[HSE06-D3(BJ)//r2SCAN+rVV10 with a ωB97M-V cluster correction] (0001) face of 4H-SiC with one hydrogen atom bonded to every surface silicon atom, etch step (*C)3SiH + H2O(g) → (*C)3Si(OH) + H2(g) (H2O replacing H), 0.98 nm² surface cell (remark: not checked against measurements; on the hexagonally stacked one of this polytype's two terraces): adsorption energy before reaction (negative if bound) = -0.11 eV, reaction energy (from the separated reactants to the separated products) = -0.90 eV, reaction energy (from the separated reactants to the adsorbed products, before desorption) = -0.95 eV, desorption energy of the gaseous product = 0.06 eV
[rev-vdW-DF2//r2SCAN+rVV10] H/Si(110) surface, H-covered everywhere but the reaction site, reaction NH3(g) → NH2* + H* (dissociative adsorption) at two bonded surface atoms (bare Si and bare Si), 1.25 nm² surface cell (remark: not checked against measurements): adsorption energy before reaction (negative if bound) = -1.43 eV, reaction energy (from the separated reactants to the product) = -2.25 eV
[r2SCAN+rVV10] bare amorphous HfO₂ surface, etch step COF2(g) → COF (on 1 Hf and 1 O) + F (on 2 Hf) (COF2 breaking its C-F bond), 1.19 nm² surface cell (remark: not checked against measurements; one patch of a glass that a learned potential made): adsorption energy before reaction (negative if bound) = -1.18 eV, reaction energy (from the separated reactants to the product) = -2.99 eV
[HSE06-D3(BJ)//r2SCAN+rVV10] otherwise Cl-covered Ge(001)-2×1, reaction SiH3CH3(g) → SiH2CH3* + H* (dissociative adsorption) at the two atoms of one dimer (bare Ge and bare Ge), 2.56 nm² cell (remark: not checked against measurements): adsorption energy before reaction (negative if bound) = -1.04 eV, reaction energy (from the separated reactants to the product) = -1.92 eV